r2SCAN+rVV10 on rescaled r2SCAN geometries gives B at a vacancy trap on the Al sublattice of V2AlC (vanadium aluminum carbide) (space group P6_3/mmc) (B next to 6 V and 6 Al) (remark: not checked against measurements) an Eb of interstitial B to the vacancy (no ZPE, Eb > 0 for attraction) of 2.73 eV and a vacancy trap binding energy for the boron interstitial (attraction positive, r2SCAN ZPVE included) of 2.79 eV.

r2SCAN gives a vacancy–Sn defect pair (V_Si–Sn_Si) in α-quartz silica (net spin 0 μB at charge 0 and 1 μB at charge -1) (remark: the same atoms are lower as another defect) a ΔQ in the one-dimensional configuration coordinate diagram (0/-1) of 5.68 amu^½ Å and a largest atomic displacement between the 0 and -1 charge states of 0.61 Å.

rev-vdW-DF2 predicts that SiCl2CH3 on Si-terminated Mo5Si3(110) has an adsorbate net charge from Bader charge analysis of -0.32 e, a ΔΦ upon adsorption (1 adsorbate per 1.01 nm²) of 0.00 eV and an ω_max of the adsorbate (harmonic) of 3024 cm-1.

rev-vdW-DF2 gives RuF5 adsorbed on Ru/Si-terminated CsCl-type RuSi(110) precovered with 4.1 I per nm² (0.97 nm² cell) (remark: this method missed its lab check on clean surfaces; the surface itself rearranges; an adsorbed state may be short-lived; it may split as it lands) an adsorption energy (negative values indicate binding) of -3.01 eV and an adsorption energy penalty vs. the clean surface (positive = weaker binding) of 1.14 eV.